DFT results

L10 IrV [P4/mmm, No. 123], (110)-oriented surface, 7.7 Å thick by PBEsol -> mean nearest-neighbor separation 2.594 Å, height difference between the highest and lowest nuclei in the film 5.650 Å, separation of the closest pair of atoms 2.579 Å
InAl2P3 [P3m1], (11-20) surface, 6.0 Å film by PBE -> E_vac − E_CBM 4.9 eV
Ta3NbO10 [Pm], neutral O vacancy (site 8 of 10), 28-atom cell, from the pure elements by MACE-MPA-0 (machine-learned potential) -> formation energy 5.4 eV
HfSeTe [P3m1, No. 156] by PBE+D3(BJ) -> density of states within about 0.2 eV of the Fermi energy 0.217 states/eV per atom, average Fermi velocity 4.194 10⁵ m/s
open-framework Si (Si24) [Cmcm], neutral Si vacancy (site 2 of 3), 60-atom cell by HSE03 -> maximum local spin moment 0.000 μB
InBi [P6₃/mmc, No. 194], (112̄0)-oriented surface, 6.5 Å thick by LDA -> work function φ 4.5 eV
Sn4S6TeSe [R3m] by PBE -> Debye temperature derived from elastic moduli 241.1 K
Ge₂BiSbTe₅ [Cm, No. 8], (010)-oriented surface, 9.2 Å thick by PET-OMat-S (machine-learned potential) -> surface energy γ 0.1 J m⁻²